First-principles data

r²SCAN predicts that monoclinic SnGe4STe2Se2 [Pm, #6] (remark: doubtful: it includes the strain energy of another functional's geometry) has an enthalpy of mixing ΔH_mix from the R3m end members SnGe4SSe4 and SnGe4STe4 of 8.242 meV/atom.